DFT results

According to r²SCAN, tetragonal Cs₄Ge₅Si₄ in I4mm has a formation energy of -0.12 eV/atom.
According to r²SCAN, Gd3WO6Cl3 in P63/m has a volume of 14.7 Å³/atom.
At the r²SCAN level, CdRu2O6 in P42/mnm shows a volume of 11.5 Å³/atom.
At the r²SCAN level, trigonal Bi₇Au₂U in P3̄m1 shows a formation energy of -0.11 eV/atom.
According to r2SCAN+U, zeta-vanadium pentoxide has a density of 3.46 g/cm³ and an energy above competing phases of 30 meV/atom. Measurements on V2O5 (shcherbinaite, Pmmn) find a density of 3.36 g/cm³ (synthetic).
According to r2SCAN+rVV10, hexagonal Ca₄OF₆ in P6₃mc has a density of 3.21 g/cm³, an energy above competing phases of 105 meV/atom and a cohesive energy of 5.55 eV/atom.
According to r2SCAN+U+rVV10, orthorhombic TiCsCl₄ in Cmcm has a largest atomic moment of 0.82 μB, a magnetisation of 0.00 T and a lead of parallel spins over the best other order of -19 meV per magnetic atom.
At the r²SCAN level, NaEuMo2O8 in I-4 shows a calculated least direct gap of 0.56 eV.